Calculated properties

At the DFT (LDA) level, NaAgF2 (R-3m) shows an average electron effective mass of 0.90 m_0.
According to DFT-HSE06, Y5Cu4Ga(110) (P4/mmm) (slab thickness = 9.7 Å) (remark: doubtful: it includes the strain energy of another functional's geometry) has a surface energy γ of 1.14 J/m².
At the DFT-r2SCAN level, Ru2PtCuAl2 (P4/mmm) shows an average volume per atom of 13.4 Å³ per atom.
According to r2SCAN+rVV10, a neutral Pt-on-Co antisite in CoPt6Sn (P4/mmm) (32-atom cell, from the pure elements) (remark: doubtful: it includes the strain energy of another functional's geometry) has a defect formation enthalpy ΔHf of 0.88 eV.
According to vdW-DF, SrPdRhGe2 (I-4m2) has a DOS within ~0.4 eV of EF of 0.610 states/eV per atom.
At the DFT-HSE06 level, CsSrTeF (P4/nmm) shows a computed band gap Eg of 1.83 eV.
At the EAM (force field) level, Pd4Fe7PtCo4Ni4 (I4mm) shows an isotropic aggregate VS of 2.246 km s⁻¹ and a θD^el of 328.0 K.
According to DFT-r2SCAN, Cr3CN(110) (Cmcm) (slab thickness = 10.5 Å) has a computed band gap Eg of 0.00 eV.
According to DFT-PBEsol, a neutral native nickel interstitial (Ni_i) in La2Ni3Zn5 (P-4m2) (pure-element reservoirs, 30-atom supercell) has a defect formation enthalpy ΔHf of 0.14 eV.
According to DFT-r2SCAN, Y2IrNi(110) (Fm-3m) (slab thickness = 7.1 Å) has a surface energy γ of 1.37 J/m².
At the HSE06+D3 level, LiScI4 (C2/m) shows a computed band gap Eg of 2.61 eV.
At the DFT-r2SCAN level, CaPb7Se8 (Fmm2) (near pair) shows a shortest Ca···Ca pair distance d_min of 4.336 Å.
According to HISS, neutral hydrogen in an interstitial position (H_i) in Hf10PtSb5 (C2) (supercell of 32 atoms) has a DOS within ~0.4 eV of EF of 0.409 states/eV per atom.
At the vdW-DF3-opt2 level, Sc2Zn3Ge (Fmmm) shows an E_f of -0.51 eV atom⁻¹.
At the r2SCAN+SOC level, a neutral palladium-on-zirconium antisite defect (Pd_Zr) in ZrPtPd2 (P4/mmm) (pure-element reservoirs, 32-atom supercell) shows a defect formation enthalpy ΔHf of 2.88 eV.
According to AM05, MgCd5Hg2Te8 (Pm) has a DOS within ~0.4 eV of EF of 0.393 states/eV per atom.
According to r2SCAN+SOC, a bromine-for-selenium substitution (Br_Se) (next to 3 Mo and 1 Y) in Chevrel-phase YMo6Se8 (1-in-16 replacement) has a DOS within ~0.4 eV of EF of 0.274 states/eV per atom.
At the DFT (LDA) level, Ti4Ga5Sn (P4/m) (remark: doubtful: it includes the strain energy of another functional's geometry) shows an E_f of -0.47 eV atom⁻¹.
At the DFT-r2SCAN level, Y2Sb(100) (P4/nmm) (slab thickness = 4.4 Å) shows an E_vac − EF of 3.27 eV.
According to PET-MAD-S 1.6 (machine-learned potential), the (110) surface of MgAu7Al2 (I4/mmm) (6.4 Å film) has a surface energy γ of 1.01 J/m².
At the DFT-r2SCAN level, Au substituting for Cu (next to 7 La and 2 Ru) in La4RuCu3 (Pmm2) (1 in 12) shows a cell parameter a of 4.033 Å, a unit-cell edge length b of 4.658 Å, a cell length c of 10.61 Å, an avg. dopant–NN distance (9 neighbors) of 3.134 Å and a volumetric strain based on volume per atom of 0.838 %.
At the HISS level, a phosphorus-for-sulfur substitution (P_S) in Y2S2Se (Immm) (1-in-14 replacement) (remark: doubtful) shows a computed width of the largest electronic gap close to EF of 1.575 eV.
At the r2SCAN+D3(BJ)-ATM level, InTeS2(11-20) (R-3m) (slab thickness = 5.7 Å) (remark: doubtful: the k-mesh, or the interpolation on it, may be too coarse) shows a DOS within ~0.2 eV of EF of 0.280 states/eV per atom.
At the DFT-HSE06 level, a film, in (100) orientation, of TaCoNi2 (t ≈ 7 Å, outermost Co atoms replaced with Mn) shows a DOS within ~0.2 eV of EF of 0.331 states/eV per atom, a spin polarization near EF of -2.76 % and a maximum site-projected spin moment of 4.237 μB.
According to DFT (LDA), a fluorine-for-sulfur substitution (F_S) in 1T-VS2 (5.56% F doping) (remark: doubtful: the cells may differ in a second way, such as a distortion that only some of them made, so their differences needn't come from the stated change) has a DOS within ~0.4 eV of EF of 0.593 states/eV per atom, a spin polarization near EF of -1.64 %, a net spin magnetization integrated over the cell of 6.6 μB and a maximum site-projected spin moment of 0.925 μB.
According to SOGGA, Ca2Cu4Ga3Si (P-4m2) has a DOS within ~0.4 eV of EF of 0.408 states/eV per atom.
According to r2SCAN+rVV10, MgMnBi2S4Br2 (C2/m) (remark: not the ground state) has a maximum site-projected spin moment of 4.493 μB.
At the DFT-r2SCAN level, SrCu7O12 (Im-3) shows a DOS within ~0.4 eV of EF of 0.427 states/eV per atom.
According to DFT-PBEsol, the (010) surface of CuInSTe (Cc) (4.1 Å film) has a surface energy γ of 0.34 J/m².
At the GFN1-xTB (tight binding) level, SnGe2Si2 (P1) shows an energy relative to the composition-weighted average of Ge3Si2 and Sn3Si2 in their Imm2 forms of -117.3 meV atom⁻¹.
According to DFT-PBEsol, Au5Zn4Al (P4/mmm) has an average volume per atom of 15.4 Å³ per atom.
According to BLYP+D3(BJ), a neutral missing phosphorus atom (v_P) (site 2 of 2) in Ga2Al2P3Sb (Amm2) (pure-element reservoirs, 32-atom supercell) (remark: doubtful: it includes the strain energy of another functional's geometry) has a defect formation enthalpy ΔHf of 4.07 eV.